| formula | symmetry | case | functional | remark | surface energy [J/m2] |
|---|---|---|---|---|---|
| AlAsInP | #160 | (11-20) facet, slab thickness = 8.2 Å | LAK | doubtful: it includes the strain energy of another functional's geometry | 0.7 |